Q: What does LDA+SOC give for SrLaPdIn in F-43m?
A: The calculated band gap is 0.00 eV.

Task: estimate the HSE12s result for Ca4SeTe3 in Cmmm (-1.5% uniaxial strain along [010]).
Answer: calculated band gap 2.30 eV

Q: What does PET-MAD-S 1.6 (machine-learned potential) give for Sc2SbS in P-6m2?
A: The lowest optical phonon at the zone centre (negative if imaginary) is 165.3 cm⁻¹.

Q: What does DFT-PBEsol give for CaMgAg4Se8 in I-4?
A: The volume is 22.6 Å³ per atom.

Task: estimate the MS0 result for SrH2PbO2BrCl in Cm (+3% uniaxial strain along [100]).
Answer: calculated smallest direct gap 3.619 eV

Task: estimate the DFT-r2SCAN result for Y6TeO12 in R-3.
Answer: formation energy -3.41 eV per atom

Q: What does DFT-r2SCAN give for KRbAl2Se4 in Pm?
A: The mean distance from the Se site to its 2 nearest neighbours is 2.390 Å.

Q: What does DFT-r2SCAN give for Ta3WN4 in P-6m2?
A: The density of states within about 0.2 eV of the Fermi level is 0.280 states/eV per atom.